Crystal, System, Functional, Remark, Result
"three-coordinated Si defect (2 × Si, 1 × O neighbors) near the interface of Si(001) with HfO2", "0.4 Å into the Si from interface 1, the upper (001) face of Si against HfO2, total charge 0, reaction: Si-H + NH3 → Si-NH2 + H2", r²SCAN, one path at one site in one model; the products have a lower arrangement; not checked against measurements, barrier height for the reverse reaction 1.53 eV; reaction energy (negative = exothermic) -0.06 eV
a-Si3N4 with 4.3 NH2/nm² and 4.3 NH/nm², "etch step (*N)3Si(NH2) + HCl(g) → (*N)3SiCl + NH3(g) (HCl replacing NH2), scission of the 1.73 Å bond at the Si with starting Si-N bonds of 1.73, 1.73, 1.79 and 1.79 Å, in-plane cell area 1.16 nm²", r²SCAN+rVV10, "this method missed its lab check on barriers; a higher saddle may lie on the way; its edge-sharing tetrahedra may be unusually reactive; one patch of a glass that a learned potential made; one site of one small amorphous model; the saddle covers only a later part of the step; the saddle covers only part of the step; the surface is metastable, as it has a lower form", energy barrier for the back reaction from the adsorbed product complex 0.84 eV
uncovered Al(111) surface, "reaction WF6 → WF5* + F* (dissociative adsorption), A = 1.10 nm² per surface cell", r²SCAN+rVV10, this method missed its lab check on barriers; a higher saddle may lie on the way; the saddle covers only a later part of the step; the saddle covers only part of the step, activation energy for the back reaction 0.17 eV
α-cristobalite SiO2(101) with a single-silanol density of 4.9 × 10^14 cm⁻², "etch step (*CH2)2(*O)SiF + HF(g) + NH3(g) → (*CH2)(*O)SiF2 + *CH3 + NH3(g) (HF breaking the Si-C back bond, with NH3 as the proton's relay; CH2 in place of two of the site's O neighbours), surface area of 1.63 nm² per cell", ωB97M-V//r²SCAN+rVV10, r2SCAN+rVV10 missed its lab check on barriers; a higher saddle may lie on the way; the saddle covers only a later part of the step; the saddle covers only part of the step, energy barrier of the back reaction from the adsorbed products 1.74 eV
uncovered Ta(110) surface, "reaction SiH2Cl* → SiH2* + Cl* (further dissociation; following SiH2Cl2 → SiH2Cl* + Cl*; the grafted Si is bonded to three Ta of the surface), A = 1.23 nm² per surface cell", RPBE//r²SCAN+rVV10, not checked against measurements, activation energy for the back reaction 1.43 eV
regular Si-O bond near the interface of HfO2/nitrided SiO2 on Si(001), "1.4 Å into the amorphous SiO2 from interface 2, the first interface of SiO2 with HfO2, total charge 0, reaction: Si-O + H2 → Si-H + H-O", HISS, one path at one site in one model; an end point may not be fully relaxed; not checked against measurements, barrier height for the reverse reaction 0.61 eV
"Si DB backed by three O atoms near the Si0.75Ge0.25(001)/SiO2 interface, Si0.75Ge0.25 strained to Si", "3.6 Å into the amorphous SiO2 from interface 2, total charge 0, reaction: Si-H + NH3 → Si-NH2 + H2", HISS, one path at one site in one model; an end point may not be fully relaxed; the products have a lower arrangement; not checked against measurements, barrier height for the reverse reaction 1.83 eV
(110) face of rutile SnO2 without adsorbates, "ligand transfer O* + COF2 → O-COF* + F*, which hands F to a top Sn atom (originally bonded to 5 O), surface area of 1.29 nm² per cell", HSE06-D3(BJ)//r²SCAN+rVV10, not checked against measurements; a barrierless path may exist; a higher saddle may lie on the way; sensitive to the slab's thickness; the saddle covers only a later part of the step; the saddle covers only part of the step, energy barrier for the back reaction 1.81 eV
"near-interface Si dangling bond backed by three Si, SiO2 on Si(001), model 3", "0.8 Å into the Si from interface 2, total charge 0, reaction: Si• + H2O → Si-OH + H", RPBE, "one path at one site in one model; the bonds that change differ from those named; the released atom ends up bonded, not free; an end point may not be fully relaxed; the path dips below its end; the products have a lower arrangement; not checked against measurements", barrier height for the reverse reaction 0.70 eV
uncovered Mo(110) surface, "reaction AlMe2(OiPr) → AlMe(OiPr)* + Me* (dissociative adsorption), A = 1.12 nm² per surface cell", r²SCAN+rVV10, this method missed its lab check on barriers; a higher saddle may lie on the way; the saddle covers only a later part of the step; the saddle covers only part of the step, activation energy for the back reaction 0.31 eV
"La2O3 (0001) (hexagonal, hydroxylated, 10.0 OH/nm²)", "reaction OH* + EtSH → SEt* + H2O (surface group's replacement), A = 1.20 nm² per surface cell", HSE06-D3(BJ)//r²SCAN+rVV10, not checked against measurements; a barrierless path may exist; a higher saddle may lie on the way; a lower path may exist; the product isn't quite the equation's; the saddle covers only a later part of the step; the saddle covers only part of the step, "Eb,rev from an intermediate state 0.07 eV"
Si(111) with every top Si atom bearing a single H, "etch step (*Si)SiI3 + I(g) → *Si• + SiI4(g) (I• breaking the last Si-Si back bond), surface area of 1.15 nm² per cell", RPBE//r²SCAN+rVV10, r2SCAN+rVV10 missed its lab check on barriers; a lower path may exist; its electronic state is in doubt; semilocal DFT tends to lower or remove radicals' barriers, reverse barrier height referenced to an intermediate 1.65 eV
m-ZrO2(-111) fluorinated to 18.0 F per nm², "ligand transfer F* + BCl3 → Cl* + BFCl2, which hands Cl to a top Zr atom (originally bonded to 5 F and 3 O), surface area of 1.33 nm² per cell", RPBE//r²SCAN+rVV10, "r2SCAN+rVV10 missed its lab check on barriers; a higher saddle may lie on the way; the starting site has a lower form; the surface is metastable, as it has a lower form", energy barrier of the back reaction from the adsorbed products 0.04 eV
Si3≡Si• dangling bond near the Al2O3/Si(001) interface, "0.9 Å into the Si from interface 1, the upper (001) face of Si against Al2O3, total charge 0, reaction: Si-H + NH3 → Si-NH2 + H2", RPBE, "one path at one site in one model; an end point may not be fully relaxed; more than one step, with one saddle converged; not checked against measurements", barrier height for the reverse reaction 1.49 eV
germanium (100)-(2×1) with a single chlorine on each dimer atom, "etch step (*Ge)2(*GeCl)GeCl + F(g) → (*Ge)2GeClF + *GeCl• (F• breaking the Ge-Ge dimer bond), surface area of 1.28 nm² per cell", rev-vdW-DF2//r²SCAN+rVV10, r2SCAN+rVV10 missed its lab check on barriers; a barrierless path may exist; a lower path may exist; any barrier to the etchant's arrival is left out; its electronic state is in doubt; semilocal DFT tends to lower or remove radicals' barriers; the saddle covers only a later part of the step; the saddle covers only part of the step, energy barrier for the back reaction 0.13 eV
InF3(01-12), "ligand transfer F* + SiCl4 → Cl* + SiFCl3, which hands Cl to a top In atom (originally bonded to 6 F; already with 1 Cl in place of as many F), 1.17 nm² cell", HSE06-D3(BJ)//r²SCAN+rVV10, r2SCAN+rVV10 missed its lab check on barriers; a lower path may exist; other bonds change too, energy barrier of the back reaction from the adsorbed products 1.08 eV
unpassivated In0.5Ga0.5As(110) surface, "etch step *In + *AsH2 + HF(g) → *In-F + AsH3(g) (HF turning AsH2 into AsH3, with its F going to In; once the site has reacted with 2 HF), simulation cell of 1.46 nm²", r²SCAN+rVV10, not checked against measurements; a higher saddle may lie on the way; the alloy is an ordered stand-in; the barrier may be largely the molecule's release from another site; the saddle covers only a later part of the step; the saddle covers only part of the step, energy barrier for the back reaction from the adsorbed product complex 0.82 eV
a-Al2O3 surface at a coverage of 7.2 F nm⁻², "etch step *AlF + *O + HF(g) + H2O(g) → *AlF-F + *O-H + H2O(g) (HF splitting its H-F bond over AlF and O, with H2O as the proton's relay), one Al at the site, coordinated before reaction to one F (1.78 Å) and four O (1.80, 1.88, 1.88, 1.88 Å), cell area 1.11 nm²", RPBE//r²SCAN+rVV10, "not checked against measurements; a barrierless path may exist; a higher saddle may lie on the way; a lower path may exist; a surface atom is also pulled from its site; one patch of a glass that a learned potential made; one site of one small amorphous model; the saddle covers only a later part of the step; the saddle covers only part of the step; the surface is metastable, as it has a lower form", energy barrier for the back reaction from the adsorbed product complex 0.01 eV
InN(0001):H, "reaction In(CH3)3(g) + H* → In(CH3)2* + CH4(g) (exchange with a surface group; the molecule's C atom bonds to the surface group's H atom, and the rest of the molecule stays on the surface) at a surface In atom, 0.75 ML H coverage, 1.30 nm² surface cell", RPBE//r²SCAN+rVV10, not checked against measurements; a carrier lies partly on the slab's underside; other bonds change too; the product isn't quite the equation's, reverse barrier height with respect to the products in their adsorbed state 1.77 eV
a Ge dangling bond (backed by two Si and one Ge) near the interface of SiO2 on relaxed Si0.5Ge0.5(001), "0.5 Å into the Si0.5Ge0.5 from interface 2, total charge 0, reaction: Ge-H → bare Ge + H on a nearby anion", r²SCAN, one path at one site in one model; the end is hardly a minimum; the same calculation in HSE06 missed its lab check, barrier height for the reverse reaction 0.01 eV; reaction energy (negative = exothermic) 1.88 eV